cubic Cu (copper) in Fm-3m, stretched equally in all directions within (110), thickness unconstrained by r2SCAN meta-GGA (remark: past the first instability in r2SCAN) => d(Cu–Cu) of the most stretched bond at a biaxial strain of 8% 2.729 angstrom, d(Cu–Cu) of the most stretched bond at a biaxial strain of 10% 2.779 angstrom, d(Cu–Cu) of the most stretched bond at a biaxial strain of 12% 2.830 angstrom, d(Cu–Cu) of the most stretched bond at a biaxial strain of 14% 2.880 angstrom, d(Cu–Cu) of the most stretched bond at a biaxial strain of 16% 2.931 angstrom, d(Cu–Cu) of the most stretched bond at a biaxial strain of 18% 2.982 angstrom